α-cristobalite SiO₂(101) surface with 4.9 single silanol groups/nm², reaction O-GaMe2* + AcOH → O-GaMe(OAc)* + CH4 (co-reactant's ligand exchange; following O-H* + GaMe3 → O-GaMe2* + CH4; the grafted Ga is bonded to one O and one OH of the surface), simulation box cross-sectional area: 1.63 nm2 by r²SCAN+rVV10 (remark: not checked against measurements; includes a rearrangement after desorption) -> desorption energy of the gas-phase product -0.21 eV
wurtzite aluminum nitride (P6₃mc, hexagonal), Sc-vacancy pair (Sc_Al–V_N), charge 0, spin 1/2, about Cs symmetry, nucleus: Sc with 4 N at 2.08 to 2.88 Å, part of the defect and with the most spin by DD-PBE0 on HSE06 geometries (remark: transition-metal guests' couplings missed their lab check; the orbital term is left out, and may be large) -> isotropic component of the ⁴⁵Sc hyperfine interaction 12.0 MHz, anisotropic hyperfine constant b of ⁴⁵Sc (A∥ = a + 2b) 28.3 MHz
additional rhodium atom in the amorphous Sc₂O₃ matrix, charge +3, Fermi level at the gap centre, ⟨lowest-energy site⟩ averaged over the simulation cells by HSE06 on r²SCAN geometries (remark: not checked against measurements; a learned potential made the glass) -> solution energy with a gas-phase Rh atom as reference -2.06 eV
Ru at the Σ7 symmetric tilt GB with (321) boundary plane and [1̄11] rotation axis in fcc Cu, area per solute atom of 0.96 nm² by RPBE (remark: the same calculation in r2SCAN missed its lab check) -> E_seg at the most favorable segregation site, relative to a substitutional site in bulk Cu (negative if bound) -0.03 eV
amorphous mixed oxide of indium, gallium and zinc in the atomic proportions 1:3:6, Ga atom (bonded to 4 O; 3.86 Å from the defect) at an O vacancy holding one H (charge +1; as H on metal; the missing O was bonded to 4 Zn; nearest metals Zn at 2.0 Å, Zn at 2.0 Å, Zn at 2.9 Å, Zn at 2.9 Å and Zn at 3.3 Å) by r²SCAN (remark: such values missed their lab check; a learned potential made the glass) -> NQCC C_Q for Ga-71 -15.5 MHz, electric-field-gradient (EFG) asymmetry η 0.69
a-HfO₂-coated a-InGaZnO₄, O atom (bonded to 3 Hf at 2.10 to 2.19 Å; 2.4 Å from the defect's centre; 2.0 Å into the amorphous HfO2 from the interface) at an O vacancy (charge +2; 3.3 Å into the amorphous HfO2 from the interface) in a stack by PBEsol ΔSCF on HSE06 geometries (remark: atoms' shifts narrowly missed their lab check; one small model of the interface) -> O 1s CLS vs. mean BE inside defect-free a-HfO₂ 0.54 eV, initial-state contribution to the O 1s core-level shift relative to the mean line position inside defect-free amorphous HfO₂ 0.66 eV, ΔBE(O 1s), final-state component, w.r.t. avg. BE inside defect-free a-HfO₂ -0.12 eV
Ni2Si (Pnma), Zr on Si's site by PBEsol on r²SCAN geometries (remark: not checked against measurements) -> heat of solution of zirconium (references: bulk Zr and bulk Si) 1.40 eV
a-InGaZnO₄ model prepared by cooling at 3 K/ps, O atom (bonded to 1 In, 1 Ga and 1 Zn; 2.51 Å from the defect) at an O vacancy holding two H (charge +2; as one H on metal and a hydroxyl; the missing O was bonded to 2 In and 2 Zn; nearest metals In at 2.1 Å, In at 2.1 Å, Zn at 2.2 Å, Zn at 2.5 Å and Ga at 3.4 Å) by r²SCAN (remark: not checked against measurements; a learned potential made the glass; without the cell's charged background, about 0.2 eV higher per unit of positive charge; with the core hole its sign may differ) -> initial-state O 1s core-level shift (CLS) from the mean O binding energy in the defect-free film -0.05 eV, O 1s BE shift (initial state only, same atom, defective minus pristine) 0.24 eV
bare MgO(100), C atom (in a molecule with no bond to the surface; bonded to H, 2 C and Ru; one of 8 alike) of intact adsorbed Ru(EtCp)2, coverage 0.71 per nm² by r²SCAN on r²SCAN+rVV10 geometries -> ground-state QTAIM charge of C -0.14 e, Q_Bader of C (final state, incl. core-hole charge) -1.23 e, ΔN_Bader of the adsorbate (core-hole state minus ground state, overestimates charge transfer) 0.07, initial-state C 1s CLS range over like atoms (max − min) 0.22 eV
orthorhombic MoN (molybdenum mononitride) (Pnma, orthorhombic), vacancy-mediated Re diffusion, replacing molybdenum, paired with a molybdenum vacancy, with b < c < a by PBEsol on r²SCAN geometries (remark: not checked against measurements; the perfect host can distort, which makes this less sure; activation energies built on it missed their lab check) -> migration energy along [100] 3.16 eV, upper limit on the migration energy for diffusion in all three dimensions 3.40 eV, highest transition-state energy among the impurity hops, referenced to the ground-state impurity–vacancy complex 2.51 eV
single Sn atom adsorbed on clean GaN(101̄0) by transition-state theory on r²SCAN+rVV10 (remark: this method missed its lab check on barriers) -> jump rate per path along the easiest diffusion direction at 25 °C 200000 s⁻¹, jump rate per path along the easiest diffusion direction at 100 °C 5.2e+06 s⁻¹, jump rate per path along the easiest diffusion direction at 250 °C 2.2e+08 s⁻¹, jump rate per path along the easiest diffusion direction at 400 °C 1.7e+09 s⁻¹
gaseous AsH(NEt2)2, name: bis(diethylamino)arsine by ωB97X-D3(BJ) -> ZPE 7.885 eV
isolated Zn(ads) at step B (triangular microfacet) of Hf(0001) by RPBE (remark: the same calculation in r2SCAN+rVV10 missed its lab check on metal adatoms; the program warned about an electronic state) -> energy change on adsorbing a free atom at the step's foot (negative if bound) -1.548 eV
amorphous Ga-Zn oxide (Ga:Zn = 2:1), Zn atom (bonded to 4 O; 3.86 Å from the defect) at interstitial H (charge -1; as H on metal; nearest metals Ga at 1.5 Å, Ga at 3.3 Å, Zn at 3.3 Å, Ga at 3.3 Å and Ga at 3.4 Å) by LAK on r²SCAN geometries (remark: such values missed their lab check; a learned potential made the glass; usually not the lowest form at this charge; includes a lasting rearrangement of the glass) -> QCC C_Q for Zn-67 -9.2 MHz
rutile-type TiO₂ with 1 Zn and 1 W substituted on the Ti sublattice per 16-formula-unit cell, lowest-energy configuration found, zero stress, space group Fmm2 by PBEsol (remark: not checked against measurements; its symmetry isn't settled; a negative frequency is imaginary) -> minimum Γ-point optical phonon wavenumber (48-atom cell, without LO/TO splitting) -9 cm⁻¹, highest optical phonon frequency at q = 0 (48-atom cell, no non-analytical correction) 856 cm⁻¹
initially bare GaAs(110), after adsorbing 4.4 Br per nm², reaction HBr(g) → Br(surface) + 1/2 H2(g), 1.35 nm² cell by r²SCAN+rVV10 (remark: this method missed its lab check on metals; a rebuilt layer, which a real surface needn't reach) -> mean differential reaction energy over the range from zero to this coverage -1.16 eV